| compound | space group | system | functional | remark | result |
|---|---|---|---|---|---|
| hexagonal gallium nitride | - | N_Ga defect, charge +3, spin 1/2, about Cs symmetry, nucleus: Ga with 4 N at 1.94 to 1.96 Å, 3.49 Å from the atom with the most spin | r²SCAN on HSE06 geometries | - | ⁶⁹Ga quadrupole coupling constant 4.06 MHz; local spin population from Voronoi analysis -0.002 electrons |
| beta-Ga2O3 | C2/m | vacancy of O, charge +1, spin 1/2, on the O site with 3 Ga at a mean 1.91 Å, about Cs symmetry, nucleus: Ga with 3 O at 1.84 to 1.87 Å, with the most spin | HSE06 | this charge is never the stable one | ⁶⁹Ga quadrupole coupling constant 24.0 MHz; EFG asymmetry (Vxx − Vyy)/Vzz 0.38; local spin population from Voronoi analysis 0.449 electrons; s-projected spin magnetization within the atom's PAW sphere 0.111 electrons; PAW-sphere p spin population of the atom 0.115 electrons; d-projected spin magnetization within the atom's PAW sphere 0.007 electrons |